Relaxed structures from a DFT study of B on Si's site next to N on O's site in SiO2 (P3221)

They can include metastable forms and reference structures, such as a clean host or a free molecule. Learned potentials proposed many of the starting structures, and made any amorphous part.

A periodic cell (BNO95Si47, net moment 2 μB), relaxed in r2SCAN:
144
Lattice="-12.2978 4.2601 0 -2.4596 -12.7802 0 7.3787 4.2601 10.8319" pbc="T T T"
Si -3.593 -6.303 0.014
Si -6.07 -2.002 0.003
Si -1.151 -1.99 0.008
O -4.667 -10.251 0.647
O -12.087 -6.076 0.56
O -7.106 -6.045 0.643
O -9.516 -1.744 0.632
O -4.61 -1.738 0.637
O -7.083 2.516 0.646
O -2.155 -6.004 0.68
O -11.995 2.52 0.661
N -2.136 -10.936 0.943
O -9.598 -6.737 1.134
O -4.629 -6.777 1.162
O -11.976 -2.468 1.168
O -7.066 -2.498 1.175
O -2.151 -2.498 1.169
O -4.638 1.743 1.153
O -9.533 1.762 1.168
Si -11.085 -6.505 1.732
Si -3.683 -10.752 1.802
Si -6.09 -6.534 1.798
Si -1.133 -6.505 1.822
Si -8.534 -2.266 1.805
Si -3.615 -2.259 1.797
Si -10.986 2.004 1.817
Si -6.093 1.993 1.809
O -11.536 -7.887 2.447
O -6.599 -7.92 2.449
O -9.072 -3.651 2.428
O -4.149 -3.644 2.42
O -6.616 0.607 2.441
O -1.655 0.619 2.432
O -1.649 -7.886 2.476
O -11.507 0.619 2.453
O -11.007 -5.362 2.889
O -3.486 -9.662 2.953
O -6.017 -5.41 2.958
O -1.071 -5.399 2.997
O -8.475 -1.16 2.984
O -3.538 -1.141 2.965
O 1.38 -1.144 2.99
O -6.005 3.097 2.985
Si -7.532 -8.53 3.62
Si -2.581 -8.499 3.634
Si -10.038 -4.268 3.571
Si -5.078 -4.262 3.589
Si -0.135 -4.252 3.629
Si -7.54 -0.01 3.617
Si -2.603 -0.002 3.608
Si -9.969 4.258 3.627
O -10.932 -3.101 4.242
O -6.007 -3.114 4.229
O -3.529 1.16 4.228
O -8.464 -7.389 4.264
O -3.563 -7.395 4.272
O -1.08 -3.107 4.256
O -8.473 1.136 4.259
O 1.377 1.138 4.268
O -9.121 -4.911 4.739
O -4.128 -4.873 4.744
O -1.666 -9.137 4.795
O 0.803 -4.86 4.795
O -6.596 -0.619 4.779
O -1.662 -0.604 4.768
O -9.024 3.639 4.785
O -4.134 3.64 4.785
Si -8.547 -6.255 5.412
Si 1.316 -6.257 5.423
Si -3.624 -6.247 5.416
Si -6.069 -2.009 5.407
Si -1.148 -1.989 5.419
Si -8.524 2.245 5.434
Si -3.605 2.257 5.418
Si 1.319 2.258 5.433
O -2.155 -6.024 6.039
O -4.608 -1.768 6.042
O -2.136 2.499 6.038
O -7.093 -5.969 6.054
O -9.527 -1.767 6.08
O 0.313 -1.745 6.051
O -7.067 2.437 6.095
O 2.78 2.498 6.065
O 0.304 -6.758 6.581
O -4.632 -6.699 6.593
O -7.066 -2.531 6.564
O -2.149 -2.482 6.584
O 2.76 -2.505 6.592
O -4.593 1.736 6.583
O 0.319 1.767 6.602
O -7.064 6.013 6.595
Si -1.161 -6.522 7.212
Si -6.092 -6.446 7.235
Si -8.512 -2.282 7.231
Si 1.298 -2.263 7.222
Si -3.614 -2.25 7.225
Si -1.15 2.007 7.221
Si 3.773 1.986 7.234
Si -6.045 1.962 7.257
O -1.682 -7.906 7.855
O -9.053 -3.669 7.855
O -4.122 -3.63 7.877
O 0.759 -3.646 7.852
O -6.518 0.581 7.942
O -1.676 0.625 7.856
O 3.241 0.601 7.861
O -4.141 4.938 7.868
O -1.115 -5.403 8.376
O 3.89 -5.445 8.41
O -6.035 -5.324 8.397
O 1.357 -1.152 8.392
O -3.555 -1.115 8.371
O -5.971 3.119 8.385
O -1.105 3.131 8.381
O 3.836 3.096 8.409
Si 2.311 -8.526 9.028
Si -0.189 -4.248 9.013
Si -2.619 0.02 9.022
Si 2.316 -0.025 9.03
Si -5.058 4.284 9.024
Si -0.159 4.266 9.024
Si -5.084 -4.187 9.06
Si -7.434 -0.095 9.1
O -1.122 -3.101 9.648
O 1.372 -7.369 9.65
O 3.916 -3.214 9.746
O -5.972 -3.008 9.683
O 1.395 1.119 9.693
O -3.545 1.176 9.657
O -6.009 5.416 9.673
O -1.083 5.418 9.668
O -4.156 -4.861 10.204
O 0.738 -4.871 10.186
O 3.265 -0.68 10.159
O -1.679 -0.594 10.184
O 0.778 3.632 10.179
O -4.117 3.678 10.191
O 5.7 3.662 10.214
O -6.501 -0.737 10.253
B -5.938 -1.995 10.692
Si 1.256 -6.257 10.81
Si -1.191 -1.991 10.825
Si -3.601 2.288 10.827
Si -1.164 6.539 10.83

A periodic cell (BNO95Si47, charge -1, net moment 1 μB), relaxed in r2SCAN:
144
Lattice="-12.2978 4.2601 0 -2.4596 -12.7802 0 7.3787 4.2601 10.8319" pbc="T T T"
Si -6.06 -10.522 0.006
Si -8.57 -6.261 0.005
Si -3.585 -6.309 0.001
Si -6.068 -2.005 0.005
Si -1.146 -1.995 0.011
Si -8.539 2.293 0.005
O -12.041 -6.055 0.499
O -4.605 -10.294 0.634
O -7.098 -6.04 0.639
O -9.515 -1.741 0.629
O -4.611 -1.741 0.644
O -7.073 2.521 0.646
O -2.154 -6.003 0.68
O -11.986 2.484 0.654
N -1.965 -11.088 1.13
O -4.624 -6.779 1.151
O -9.584 -6.728 1.16
O -11.973 -2.456 1.175
O -7.068 -2.506 1.172
O -2.152 -2.497 1.172
O -9.521 1.759 1.176
O -4.618 1.756 1.162
Si -3.517 -10.81 1.737
Si -11.106 -6.493 1.704
Si -6.082 -6.538 1.789
Si -1.136 -6.508 1.825
Si -8.535 -2.266 1.802
Si -3.611 -2.253 1.807
Si -10.977 2.004 1.821
Si -6.075 2 1.804
O -6.6 -7.918 2.443
O -9.072 -3.648 2.427
O -4.143 -3.644 2.423
O -6.607 0.612 2.434
O -1.675 0.614 2.41
O -11.515 -7.876 2.451
O -1.644 -7.878 2.489
O -11.494 0.615 2.462
O -3.478 -9.692 2.929
O -11.017 -5.356 2.883
O -6.008 -5.416 2.952
O -1.074 -5.39 2.992
O -8.469 -1.155 2.973
O 1.391 -1.158 2.999
O -3.543 -1.144 2.977
O -6.001 3.098 2.989
Si -7.523 -8.531 3.619
Si -2.592 -8.539 3.612
Si -10.046 -4.273 3.563
Si -5.068 -4.272 3.588
Si -0.135 -4.249 3.628
Si -7.531 -0.007 3.608
Si -2.593 0.015 3.585
Si -9.972 4.271 3.606
O -10.928 -3.098 4.239
O -6.003 -3.13 4.233
O -3.539 1.15 4.237
O -8.449 -7.389 4.272
O -3.562 -7.424 4.276
O -1.08 -3.104 4.255
O -8.465 1.132 4.256
O 1.382 1.116 4.308
O -9.122 -4.913 4.73
O -4.118 -4.894 4.736
O -1.664 -9.143 4.791
O 0.793 -4.864 4.801
O -6.592 -0.63 4.764
O -1.678 -0.604 4.77
O -9.013 3.641 4.761
O -4.123 3.642 4.782
Si -8.543 -6.251 5.413
Si -3.624 -6.273 5.412
Si 1.315 -6.26 5.423
Si -6.076 -2.018 5.405
Si -1.171 -1.988 5.421
Si -8.527 2.253 5.421
Si -3.604 2.253 5.415
Si 1.32 2.259 5.439
O -4.62 -1.775 6.044
O -2.14 2.495 6.047
O -7.094 -5.956 6.062
O -2.161 -6.036 6.052
O -9.532 -1.765 6.081
O 0.282 -1.748 6.074
O -7.075 2.438 6.097
O 2.78 2.512 6.076
O 0.302 -6.77 6.577
O -4.64 -6.706 6.59
O -7.082 -2.538 6.551
O -2.176 -2.505 6.575
O 2.742 -2.496 6.567
O -4.599 1.748 6.582
O 0.324 1.785 6.621
O -7.064 6.019 6.594
Si -1.156 -6.527 7.218
Si -6.093 -6.439 7.245
Si -8.516 -2.27 7.24
Si -3.633 -2.255 7.234
Si 1.292 -2.263 7.223
Si -1.15 2.014 7.23
Si 3.775 1.994 7.237
Si -6.054 1.953 7.259
O -1.676 -7.909 7.866
O -9.062 -3.661 7.856
O -4.161 -3.61 7.912
O 0.77 -3.645 7.867
O -6.518 0.574 7.936
O -1.662 0.633 7.874
O 3.247 0.605 7.862
O -4.152 4.941 7.866
O -3.549 -1.098 8.35
O -1.091 -5.409 8.382
O 3.888 -5.425 8.399
O -6.035 -5.33 8.412
O 1.366 -1.148 8.39
O -5.978 3.118 8.383
O -1.114 3.144 8.387
O 3.841 3.097 8.416
Si 2.315 -8.522 9.038
Si -0.162 -4.263 9.035
Si -2.617 0.016 9.027
Si 2.324 -0.024 9.032
Si -5.065 4.281 9.022
Si -0.16 4.271 9.034
Si -5.131 -4.16 9.107
Si -7.408 -0.11 9.129
O 1.366 -7.38 9.666
O 3.923 -3.191 9.714
O -1.107 -3.124 9.672
O -6.049 -3.03 9.736
O 1.4 1.123 9.69
O -3.538 1.176 9.662
O -6.02 5.405 9.677
O -1.076 5.427 9.676
O -4.161 -4.855 10.214
O 0.775 -4.882 10.196
O 3.268 -0.672 10.166
O -1.673 -0.609 10.178
O 0.773 3.628 10.186
O 5.708 3.65 10.208
O -4.116 3.675 10.184
O -6.514 -0.735 10.273
B -6.031 -2.021 10.819
Si -3.604 2.288 10.828
